First-principles data

Q: What does GGA-PBEsol give for CsMg2Cd2As3 in P4mm?
A: The minimum optical phonon frequency ω_min at the Γ point (imaginary modes negative) is 40.28 1/cm.

Task: estimate the GGA-PBEsol result for cubic CdNaCs2F6 in Fm-3m (+3.6% biaxial strain in the (001) plane).
Answer: minimum optical phonon frequency ω_min at the Γ point (imaginary modes negative) 54.04 1/cm

Task: estimate the BEEF-vdW result for MgAu2SiSe4 in I-42m.
Answer: minimum optical phonon frequency ω_min at the Γ point (imaginary modes negative) -38.79 1/cm

Q: What does GAM give for rhombohedral Al4InP4Sb in R3m?
A: The minimum optical phonon frequency ω_min at the Γ point (imaginary modes negative) is 47.84 1/cm.